Calculations on an ordinary Si–Si bond with 2 extra H atoms near the interface of Si4O5N2 with Si(001) (in the amorphous Si4O5N2, 0.1 Å away from interface 2) with r²SCAN (remark: one site in one model; this method missed its lab check) yield a d(Si-H), q = 0 of 1.456 Å, a ν̃_harm(Si-H), charge state 0 of 2358 cm-1, an anharmonic ν̃(Si–H) stretch, charge state 0 of 2292 cm-1, a harmonic ν̃(Si–D) for defect charge 0 of 1696 cm-1 and an anharmonic ν(Si-D), q = 0 of 1662 cm-1.
Calculations on a Si vacancy decorated with 2 H atoms near the interface of HfO2 on Si(001) (3.1 Å deep in Si, interface 1, top HfO2/Si(001) interface) with r²SCAN (remark: one site in one model; this method missed its lab check) yield a d(Si-H), q = 0 of 1.492 Å, a ν̃_harm(Si-H), charge state 0 of 2141 cm-1, an anharmonic ν̃(Si–H) stretch, charge state 0 of 2049 cm-1, a harmonic ν̃(Si–D) for defect charge 0 of 1540 cm-1 and an anharmonic ν(Si-D), q = 0 of 1493 cm-1.
Calculations on an O vacancy with added H and OH near the interface of SiO2 on Si(001) (model 3) (in the amorphous SiO2, 5.6 Å away from interface 1) with r²SCAN (remark: one site in one model; this method missed its lab check) yield a d(Si-H), q = 0 of 1.461 Å, a ν̃_harm(Si-H), charge state 0 of 2343 cm-1, an anharmonic ν̃(Si–H) stretch, charge state 0 of 2281 cm-1, a harmonic ν̃(Si–D) for defect charge 0 of 1686 cm-1 and an anharmonic ν(Si-D), q = 0 of 1654 cm-1.
With r²SCAN, we obtain for a Ge vacancy with added 3 H near the interface of pseudomorphic Si0.5Ge0.5 on Si(001) (3.5 Å into the Si0.5Ge0.5 from interface 1) (remark: one site in one model; this method missed its lab check) a d(Si-H), q = -1 of 1.471 Å, a ν̃_harm(Si-H), charge state -1 of 2272 cm-1, an anharmonic ν̃(Si–H) stretch, charge state -1 of 2192 cm-1, a harmonic ν̃(Si–D) for defect charge -1 of 1635 cm-1 and an anharmonic ν(Si-D), q = -1 of 1593 cm-1.